First-principles data

According to SevenNet-l3i5+D3(BJ) (machine-learned potential), the (112̄0) facet of Li₂TaNbO₆ (R3̄) (10.3 Å slab) has an E_surf of 1.25 J m⁻². At the r²SCAN level, the (110) facet of Heusler MnNi₂Sn (Fm3̄m) (6.3 Å slab) shows a work function of 4.56 eV. According to PBEsol, NbZrN2 (P-6m2) has a lattice parameter along the a axis of 3.043 Å and a unit-cell edge length c of 5.512 Å. According to PBE, the (110) facet of CoAg (P4/nmm) (5.8 Å slab) (remark: doubtful: it includes the strain energy of another functional's geometry) has an E_surf of 1.38 J m⁻².